{"compound": "Zr2GaC", "space_group": "R-3m", "method": "r²SCAN", "volume [Å³/atom]": 17}
{"compound": "Mg0.5Mn0.5Se", "space_group": "P63mc", "system": "random alloy", "method": "r2SCAN+rVV10", "volume [Å³/atom]": 25}
{"compound": "titanium molybdenum nitride Ti₅MoN₆", "space_group": "C2/m, monoclinic", "method": "r²SCAN", "volume [Å³/atom]": 10}
{"compound": "pyrochlore Ca₂Ru₂O₇", "method": "r²SCAN", "volume [Å³/atom]": 12}
{"compound": "Ba₂FeO₃Br", "space_group": "P4/nmm, tetragonal", "method": "r2SCAN+U+rVV10", "volume [Å³/atom]": 19}
{"compound": "Sr₀.₃₇₅Ca₀.₆₂₅SnO₃", "space_group": "Pnma, orthorhombic", "system": "random substitutional alloy", "method": "r²SCAN", "volume [Å³/atom]": 13}
{"compound": "magnetoplumbite-type strontium hexagallate", "method": "r²SCAN", "volume [Å³/atom]": 10}
{"compound": "YWC2", "space_group": "Pnma", "method": "r²SCAN", "volume [Å³/atom]": 13}